Simulation summary

Compound  Symmetry  Case  Method  Remark  Result
rhombohedral Bi4SeS2  R-3m  -  LDA  -  volume 27.3 A^3/atom
cubic Na3TeF  Pm-3m  temperature: 900, bands: hse06, carriers: holes, doping: 19  perturbation theory (r2SCAN)  -  high-frequency dielectric constant ε∞ used in the AMSET calculation 3.7
rhombohedral MgScAlO4  R3m  -  HSE06  -  E_form -3.23 eV atom⁻¹
monoclinic Sr2Hf3O8  C2/m  -  PBE0  -  calculated minimum direct band gap 6.90 eV; calculated fundamental gap including spin–orbit effects 6.70 eV; crystal density 7.05 g/cc; ΔE vs. competing phases 48 meV atom⁻¹
rhombohedral Bi4Te2S  R-3m  -  Meep, on r2SCAN+D4  -  ER of the wire-grid polarizer (WGP) at 248 nm 16.5 dB; pass-axis transmittance of the wire grid at 248 nm 47 %
Sr5Mo2N7  P-1  -  r2SCAN+rVV10  -  compression modulus 74 GPa
AgSbTeO6  P-31c  -  r²SCAN  -  E_form -1.09 eV atom⁻¹
trigonal Sc6O  P-31m  -  r2SCAN+rVV10  -  volume 20.7 A^3/atom
orthorhombic ZrS5  Cmcm  -  rev-vdW-DF2  -  magnetization M 0.00 μB per atom
Mg2ZnTe3  Cc  temperature: 300, mass of: Mg, mass: 65.4  Boltzmann equation in r2SCAN, with Mg's mass set to 65.4  -  four-phonon scattering fraction for heat-carrying modes at room temperature from the Boltzmann transport equation with r2SCAN and an altered atomic mass for one element 18.6 %; phonon mean free path at 50% cumulative lattice thermal conductivity at room temperature (BTE, r2SCAN, one element's mass changed) 246.8 nm; a-axis lattice thermal conductivity κ_lat at room temperature with mass substitution on one element (r2SCAN, phonon BTE) 10.42 W/(m K); b-axis lattice thermal conductivity at room temperature (BTE, r2SCAN) with the atomic mass of one element changed 9.54 W/(m K); c-axis lattice thermal conductivity at room temperature from the Boltzmann transport equation in r2SCAN with the atomic mass of one element altered 10.27 W/(m K)
monoclinic CsBi5S8  C2/m  -  r2SCAN+rVV10  -  crystal density 5.94 g/cc; ΔE vs. competing phases 27 meV atom⁻¹; cohesive energy 3.30 eV atom⁻¹
rhombohedral Ac6NpO12  R-3  -  r²SCAN  the magnetic order is undecided  maximum atomic magnetic moment μ_max 1.05 Bohr magnetons; spontaneous magnetization 0.03 T; energy change from FM to the most stable non-FM ordering 0.0 meV per magnetic atom
Hf2Sn  Pnma  (012) surface  r²SCAN  -  WF 4.06 eV
trigonal Th2N2S  P-3m1  -  r2SCAN+rVV10  -  lattice contribution to the thermal conductivity at room temperature, maximized over direction (Boltzmann equation, r2SCAN functional) 23.32 W/(m K)
Hf3Ni2Si3  Cmcm  -  r²SCAN  -  shear modulus 103 GPa; modulus of elasticity in tension 258 GPa
cubic Co21In2B6 (100) surface  Fm-3m  -  r²SCAN  -  WF 4.44 eV
orthorhombic MnFeP  Pnma  -  r2SCAN, for the best-conducting or the mean polarisation  above a zero of ε1 at 0.20 eV that is too damped to count  first plasmon energy Ep (best-conducting or mean polarisation) 22.78 eV
tetragonal SrNdAlO4  I4mm  -  the Bethe-Salpeter equation (on r2SCAN's bands)  -  S1 exciton binding energy (BSE) 0.394 eV; exciton singlet–triplet splitting 17.8 meV; oscillator strength f of the lowest-energy bright exciton, maximized over light polarization 0.3 per nm³; total oscillator strength of the first bright excitonic transition 0.18 per nm³; offset above S1 of the lowest singlet exciton that is not optically dark 0.000 meV; first bright exciton energy above S1 0.000 meV
rhombohedral AlS  R3m  -  Boltzmann equation in r2SCAN+rVV10  -  proportion of κL due to wave-like phonon tunnelling at room temperature (Boltzmann equation, r2SCAN) 0.09 %; ratio of κL in the most conductive direction to that in the least conductive at room temperature (Boltzmann transport, r²SCAN) 22.09; r2SCAN BTE phonon thermal conductivity κph in the direction of poorest heat conduction at room temperature 2.69 W/(m K); average relative linewidth ⟨Γ/ω⟩ at room temperature from the r2SCAN phonon Boltzmann equation 0.58 %
orthorhombic Sc2GeS4  Pnma  -  HSE06  without LO-TO splitting  highest Γ-point phonon frequency 381 cm^-1
In2AlP3  I-4m2  -  r²SCAN  -  a-axis lattice thermal conductivity at room temperature (r2SCAN, phonon BTE) 38.30 W/(m K); b-axis κl at room temperature obtained by solving the BTE with the r²SCAN functional 38.30 W/(m K); lattice thermal conductivity κL in the c direction at room temperature from the phonon BTE with the r2SCAN functional 26.49 W/(m K); phonon mean free path at 50% cumulative lattice thermal conductivity at room temperature (BTE, r2SCAN) 536.2 nm; κL (avg., isotopically pure, 300 K, r2SCAN-BTE) 34.46 W/(m K); τ_4ph⁻¹/τ_tot⁻¹ for heat-carrying modes (r2SCAN-BTE, T = 300 K) 10.9 %
tetragonal Sn2MoO6  P42/mnm  -  HSEsol  -  εs 14.1
HfZr2N4  Pnma  -  r²SCAN  -  E_form -1.83 eV atom⁻¹
hexagonal Lu5Pb3 (10-12) surface  P63/mcm  -  r²SCAN  -  surface energy σ 1.07 J m-2